DFT results

According to DFT-r2SCAN, the (11-20) surface plane of Mg2TeSe (#160) has a surface energy of 0.40 J/m2. According to DFT-r2SCAN, the (310) surface plane of Sc3CdN (#221) has a surface energy of 1.79 J/m2. At the DFT-r2SCAN level, the (02-21) surface plane of Ca2Al3Ge (#166) shows a surface energy of 0.91 J/m2. At the DFT-r2SCAN level, the (001) surface of Y5Co2Te2 (Cmcm) shows a surface energy of 0.54 J/m2. According to r2SCAN+U, the (1-21) surface plane of Li2MnW2O8 (#2) has a surface energy of 0.69 J/m2. According to r2SCAN+rVV10, the (20-1) surface of Co2PdTa4Se12 (C2/m) (no spin) has a surface energy of 0.18 J/m2. According to DFT-r2SCAN, the (211) surface of cubic BaTiO3 (Pm-3m) has a surface energy of 0.93 J/m2. According to DFT-r2SCAN, the (021) surface plane of gadolinium molybdate (#15) (remark: perhaps lowered by a distortion) has a surface energy of 0.57 J/m2. At the DFT-r2SCAN level, the (010) surface plane of PtGa15Sn8O32 (#1) (remark: may be polar) shows a surface energy of 0.80 J/m2. At the r2SCAN+rVV10 level, the (112) surface plane of ZnSnBi2 (#122) shows a surface energy of 0.55 J/m2. According to DFT-PBEsol, the (11-1) surface of Bi11NiF36 (C2) (remark: perhaps lowered by a distortion) has a surface energy of 0.36 J/m2. At the DFT-r2SCAN level, the (001) surface plane of PtSi15C16 (#8) shows a surface energy of 2.27 J/m2.